| Crystal | Symmetry | Theory | Electron effective mass m* [m0] |
|---|---|---|---|
| CsRbNaBi | P63mc | r²SCAN+rVV10 | 0.13 |
| C13H20ClGaN2O2 | P-1 | r²SCAN+rVV10 | 8.80 |
| C12H10MnN2O6 | C2/c | r²SCAN+rVV10 | 47.00 |
| anti-K2NiF4-type Ba$_{4}$As$_{2}$O | - | r²SCAN+rVV10 | 0.29 |
| CaMnFeF$_{6}$ | P4$_{2}$nm, no. 102 | r²SCAN+U | 0.57 |
| KCu$_{4}$MgV$_{3}$O$_{13}$ | P2$_{1}$/m, no. 11 | DFT-r2SCAN | 18.00 |
| Mg$_{3}$Se$_{2}$S | Immm, no. 71 | DFT-r2SCAN | 0.33 |
| Na$_{2}$Ag$_{2}$PuSe$_{4}$ | C2/m, no. 12 | DFT-r2SCAN | 9.90 |